Relaxed structures from a DFT study of the gas-phase protolysis SiBr2(OH)2 + H2O → SiBr(OH)3 + HBr

They can include metastable forms and fragments. Learned potentials proposed many of the starting structures.

A free molecule (2 Br, 2 H, 2 O and 1 Si atoms, singlet), relaxed in ωB97X-D3(BJ):
7
pbc="F F F"
O 0.355 0.666 -1.381
H -0.251 0.59 -2.124
Si -0.051 -0.055 0.01
O 0.853 0.645 1.155
H 0.962 0.181 1.991
Br 0.337 -2.222 -0.039
Br -2.205 0.194 0.388

A free molecule (1 Br, 3 H, 3 O and 1 Si atoms, singlet), relaxed in ωB97X-D3(BJ):
8
pbc="F F F"
O 1.569 0.107 -0.402
H 1.994 0.968 -0.337
Si 0 -0.001 -0.001
O -0.462 -1.557 -0.004
H -0.075 -2.145 0.651
O -0.897 0.84 -1.062
H -1.836 0.943 -0.878
Br -0.294 0.845 2.033

The reactants' complex (2 Br, 4 H, 3 O and 1 Si atoms, singlet), relaxed in ωB97X-D3(BJ):
10
pbc="F F F"
O 0.608 1.183 -2.233
H -0.013 1.276 -2.961
Si 0.111 0.429 -0.891
O 1.332 0.428 0.151
H 1.122 -0.015 0.998
Br -0.554 -1.633 -1.352
Br -1.672 1.433 -0.041
O 0.059 -0.938 2.213
H -0.245 -1.742 1.769
H -0.747 -0.42 2.347
